Computed values

amorphous HfO2 with 6.7 F per nm², reaction MoCl5 → MoCl4* + Cl* at a full inhibitor layer of butanethiol (bound by BuSH + F* → C4H9S* + HF; 4.2 per nm²), less one molecule per cell,, 1.19 nm² cell, gas at 10 Pa / transition-state theory on rev-vdW-DF2//r2SCAN+rVV10 (remark: not checked against measurements; one patch of a glass that a learned potential made; the slab has a lower form; with estimated vibrations) / log10 of the surface reaction rate constant relative to the adsorbed state, k in s⁻¹, T = 400 °C: 3.7